First-principles data

AgGa3As2Se2 (P-4m2), Ag-site Sr by HSE06 → charge-state transition level (+/0) referenced to the VBM 0.94 eV, charge-state transition level (+/0) under the CBM 0.00 eV
Li3As (trilithium arsenide) (P63/mmc), (10-10) face, top layer a half layer of Li, then Li2As by r2SCAN → calculated surface band gap 1.05 eV
double perovskite yttrium nickel manganite (1 0 -1), top layer O, then O and O, from the bulk band edges by HSE06 → VBM depth below vacuum 6.57 eV
LaTa3O9 (C2/m), Ta on La's site, in the growth that favours it most by r2SCAN with HSE06 band edges (remark: further charges may be stable) → ΔE_f(q = +2) with the Fermi energy at the VBM -4.23 eV, ΔE_f(q = +1) with the Fermi energy at the VBM -1.32 eV